DFT results

At the r2SCAN level, a (110) slab of tetragonal Co$_{3}$Ti$_{2}$Y [P4/mmm] (6.3 Å thin film) shows a γ$_{surf}$ of 1.7 J/m^2. At the MACE-MPA-0 (machine-learned potential) level, the (110) surface of Ta5WRu4 [P4/mmm] (9.0 Å film) shows a γ$_{surf}$ of 2.1 J/m^2. At the PBEsol level, a (11$\bar{2}$0) slab of trigonal VMnRbBr$_{6}$ [P312] (10.0 Å thin film) shows a γ$_{surf}$ of 0.2 J/m^2. At the r2SCAN level, a (11$\bar{2}$0) slab of rhombohedral Ga$_{3}$ZnCo$_{4}$ [R$\bar{3}$m] (10.0 Å thin film) (remark: doubtful: the cells may be in different spin or electronic states, so their differences needn't come from the stated change) shows a γ$_{surf}$ of 2.0 J/m^2. At the EAM (force field) level, a (100) slab of tetragonal Ag$_{4}$Au$_{5}$ [I4/mmm] (17.3 Å thin film) shows a γ$_{surf}$ of 1.2 J/m^2. At the HSE06 level, a (001) slab of tetragonal La$_{2}$Sb [P4/nmm] (9.0 Å thin film) (remark: doubtful: it includes the strain energy of another functional's geometry) shows a γ$_{surf}$ of 0.7 J/m^2. According to mBEEF, a (10$\bar{1}$1) slab of rhombohedral Au$_{2}$Ti$_{2}$C [R$\bar{3}$m] (10.5 Å thin film) (remark: doubtful: it includes the strain energy of another functional's geometry) has a γ$_{surf}$ of 1.4 J/m^2. According to PET-OMat-S (machine-learned potential), the (10-10) surface of Mg3PdAl3Ge2 [P-62m] (11.7 Å film) has a γ$_{surf}$ of 0.8 J/m^2. According to PBEsol, a (0001) slab of hcp Co (17.9 Å thin film) has a γ$_{surf}$ of 2.5 J/m^2. Experiment gives Co (β (HCP), P63/mmc) a mean surface energy of 2.1 J/m². According to PBEsol, a (010) slab of monoclinic RuTiZr$_{2}$N$_{4}$ [P2$_{1}$/m] (6.4 Å thin film) has a γ$_{surf}$ of 2.5 J/m^2. According to r2SCAN, the (110) surface of InSnI3 [C2/m] (4.3 Å film) has a γ$_{surf}$ of 0.1 J/m^2. According to SG4, a (001) slab of monoclinic In$_{2}$ZnAg$_{4}$ [C2/m] (14.6 Å thin film) has a γ$_{surf}$ of 0.7 J/m^2. According to r2SCAN, a (101) slab of trirutile Li$_{2}$GeF$_{6}$ (8.1 Å thin film) has a γ$_{surf}$ of 0.4 J/m^2. According to HSE06, a (10$\bar{1}$0) slab of trigonal Au$_{6}$Ca$_{2}$Sb [P$\bar{3}$m1] (11.0 Å thin film) (remark: doubtful: it includes the strain energy of another functional's geometry) has a γ$_{surf}$ of 0.8 J/m^2. At the r2SCAN level, a (100) slab of orthorhombic RhCa$_{3}$ [Pnma] (7.6 Å thin film) shows a γ$_{surf}$ of 0.6 J/m^2. At the r2SCAN level, a (11$\bar{2}$0) slab of trigonal Sn$_{4}$AgAuPd$_{2}$ [P$\bar{3}$m1] (10.4 Å thin film) shows a γ$_{surf}$ of 0.9 J/m^2. According to PBEsol, a (010) slab of orthorhombic ordered AlAs$_{0.5}$Sb$_{0.5}$ [Pmc2$_{1}$] (14.4 Å thin film) has a γ$_{surf}$ of 0.6 J/m^2. According to HSE06, a (110) slab of monoclinic SnFe$_{5}$ [C2/m] (14.2 Å thin film) (remark: doubtful: it includes the strain energy of another functional's geometry) has a γ$_{surf}$ of 1.8 J/m^2. According to PBEsol, a (100) slab of tetragonal Ga$_{2}$Pt$_{2}$Ba [P4/nmm] (4.4 Å thin film) has a γ$_{surf}$ of 0.8 J/m^2. At the LDA level, a (110) slab of cubic YB$_{6}$ [Pm$\bar{3}$m] (14.4 Å thin film) (remark: doubtful: it includes the strain energy of another functional's geometry) shows a γ$_{surf}$ of 3.2 J/m^2. At the BLYP level, a (100) slab of orthorhombic Ni$_{2}$LaSbN [Cmcm] (3.8 Å thin film) shows a γ$_{surf}$ of 0.8 J/m^2. At the r2SCAN level, the (100) surface of SrRh2As2 [I4/mmm] (4.0 Å film) shows a γ$_{surf}$ of 1.0 J/m^2. According to r2SCAN, a (001) slab of tetragonal Al$_{6}$Cu [I4/mmm] (13.4 Å thin film) (remark: doubtful: the k-mesh, or the interpolation on it, may be too coarse) has a γ$_{surf}$ of 1.3 J/m^2. At the HISS level, a (001) slab of tetragonal AuZr$_{8}$ [I4/mmm] (8.4 Å thin film) (remark: doubtful: it includes the strain energy of another functional's geometry) shows a γ$_{surf}$ of 1.5 J/m^2. At the r2SCAN level, a (110) slab of cubic GaPtCoMn [F$\bar{4}$3m] (6.3 Å thin film) (remark: doubtful: it includes the strain energy of another functional's geometry) shows a γ$_{surf}$ of 1.8 J/m^2. At the r2SCAN level, the (110) surface of Fe5CoNi4 [P4/m] (7.9 Å film) shows a γ$_{surf}$ of 2.7 J/m^2. According to optPBE-vdW, the (100) surface of Ta3Ge2 [P4/mbm] (10.2 Å film) (remark: doubtful: it includes the strain energy of another functional's geometry) has a γ$_{surf}$ of 2.0 J/m^2. According to r2SCAN, the (110) face of monoclinic Pb3SSeTe [C2/m, monoclinic] (12.4 Å film) has a γ$_{surf}$ of 0.2 J/m^2. At the r2SCAN level, a (001) slab of orthorhombic SnPdLa [Pnma] (15.8 Å thin film) shows a γ$_{surf}$ of 1.2 J/m^2. According to r2SCAN, a (101) slab of tetragonal Ni$_{4}$Pt$_{5}$Fe$_{4}$ [I4/m] (3.4 Å thin film) has a γ$_{surf}$ of 2.1 J/m^2. According to HSE06, a (11$\bar{2}$0) slab of rhombohedral Zn$_{3}$Mg$_{2}$S$_{3}$Te$_{2}$ [R3m] (4.1 Å thin film) has a γ$_{surf}$ of 0.3 J/m^2. According to r2SCAN, the (100) surface of LuVO3 [Pnma] (5.5 Å film) has a γ$_{surf}$ of 1.6 J/m^2.